DFT results

r2SCAN run on Os4Ir (R3m) finished: total magnetic moment per atom = 0.0 μ_B/atom